Calculations on AlGaSnBi2 [I-4m2] with PET-OMat-S (machine-learned potential) yield a volume of 26.7 Å³/atom.
With GGA-PBEsol, we obtain for Cs2Cu2ZrTe4 [P2] (C222 order with 50% unlike pairs) (remark: doubtful: it relaxed to a cell whose proportions differ from the given one's by over 8%) an energy relative to the C222 order with 100% unlike pairs of 63.70 meV/atom.